Calculated properties

| crystal | space group | functional | remark | result |
|---|---|---|---|---|
| intermetallic Ca₂IrCu | P4/mmm, #123 | DFT-r2SCAN | - | DOS at EF 0.27 per eV per atom |
| intermetallic YHfCu₂Ga₂ | P6̄m2, #187 | DFT-r2SCAN | - | reflectivity for light of wavelength 450 nm 41 %; reflectivity for light of wavelength 550 nm 45 %; reflectivity for light of wavelength 633 nm 50 %; reflectivity for light of wavelength 650 nm 51 % |
| niobium tungsten oxide NbWO₅ | C2/c, #15 | r2SCAN+U | - | ∂Eg/∂p -3.6 meV/GPa; theoretical band gap volume deformation potential 0.67 eV; volume dependence of the magnetic moment, ∂ln m/∂ln V 0.39; bulk modulus B 188 GPa |
| Na3MgF6 | R-3 | DFT-r2SCAN | - | magnetic moment per atom 0.10 μB/atom |
| EuSrGe₂N₄ | I4̄, #82 | r2SCAN shifted to the HSE06 gap | - | refractive index extrapolated to infinite wavelength 2.26; high-frequency relative permittivity 5.09; n(589 nm) 2.35; zero-frequency electronic birefringence Δn(0) 0.121; optical anisotropy Δn (589 nm) 0.138; direct absorption edge (α = 1 μm⁻¹) 3.01 eV |
| La₂Ca₂Sb₂N | I4/mmm, #139 | r2SCAN+rVV10 | - | ΔHf -1.41 eV/atom |
| strontium bismuth arsenide SrBi₂As₂ | R3̄m, #166 | r2SCAN+rVV10 | - | worst-axis ρ0λ 146 ×10⁻¹⁶ Ω m² |
| PrPt2B2C | I4/mmm | DFT-r2SCAN | - | modulus of rigidity 84.9 GPa; modulus of elasticity 224 GPa; Poisson's ratio (μ) 0.32; volumetric mass density 11.7 g/cm³; bulk modulus B 207 GPa; universal anisotropy 0.66 |
| intermetallic La₃Au₂Zn₉ | Immm, #71 | DFT-r2SCAN | - | minimum Zn–Zn interatomic distance 2.55 Å; shortest Au–Zn distance 2.65 Å; shortest La–Zn distance 3.10 Å |
| intermetallic Mg₂NiPd | P4/mmm, #123 | DFT-r2SCAN | - | compression modulus 100 GPa |
| sodium calcium cerium bromide Na₂CaCeBr₈ | P2/m, #10 | r2SCAN+rVV10 | - | hull distance 38 meV atom⁻¹; cohesive energy per atom 3.59 eV/atom; volumetric mass density 3.72 g/cm³ |
| nickel palladium germanide Ni₂PdGe₂ | Immm, #71 | DFT-r2SCAN | - | L* (CIELAB colour) 76; a* (CIELAB colour) 0.00; CIELAB b* (+ yellow, − blue) 7; CIELAB chroma C* 7 |
| intermetallic Y₅RhIn₄ | P4/mmm, #123 | DFT-r2SCAN | - | modulus of rigidity 28.5 GPa; modulus of elasticity 75.0 GPa; Poisson's ratio (μ) 0.32; volumetric mass density 6.64 g/cm³; bulk modulus B 68.3 GPa; universal anisotropy 1.4 |
| Ba8CuN2 | C2/m | r2SCAN+rVV10 | - | magnetic moment per atom 0.06 μB/atom |
| intermetallic Y₂AuGa₃ | P3m1, #156 | DFT-r2SCAN | metallic, and in good metals electrons carry most of the heat | K/μ 1.61; longitudinal wave velocity 4.49 km/s; S-wave velocity VS 2.62 km/s; mean sound speed 2.90 km/s; characteristic Debye temperature Θ 315 K; κ_min 0.72 W m-1 K-1 |
| calcium platinum germanide CaPt₂Ge | Cmcm, #63 | DFT-r2SCAN | - | volume-specific absorption cross-section σ_abs/V of a small sphere in H₂O (400–700 nm) 18 μm²/μm³; volume-specific absorption cross-section σ_abs/V of a small sphere in H₂O (700–1350 nm) 5.8 μm²/μm³ |